Computed values

HSE06 gives RbAgSe (space group P4/nmm) a volume of 28.6 Å³/atom.

PET-OMAD-S (machine-learned potential) gives CaMgAgAuCd (space group C222_1) (remark: without LO-TO splitting) a highest zone-center phonon frequency of 242 cm-1.

optB88-vdW gives Nb5Ir (space group Cmmm) a formation energy of -0.26 eV/atom.

MVS gives LuScS2F2 (space group Imma) a theoretical band gap of 1.42 eV.

r2SCAN+D3(BJ) gives VZnBr4 (space group C2/m) (remark: not the ground state) a formation energy of -1.30 eV/atom.

PET-OMAD-S (machine-learned potential) predicts that Ir2AgZn3 (space group Cmmm) has a shear modulus (Hill average) of 64.55 GPa, a Young's modulus (Hill average) of 173.0 GPa, a Poisson's ratio (Hill average) of 0.340, a longitudinal speed of sound in a polycrystal of 4.397 km/s, a transverse speed of sound in a polycrystal of 2.163 km/s and an elastic Debye temperature of 301.4 K.

PBEsol+D3(BJ) gives RbAgBr2 (space group R-3m) a volume of 28.3 Å³/atom.

rVV10 predicts that WO2F2 (space group Cmcm) has a volume of 13.0 Å³/atom.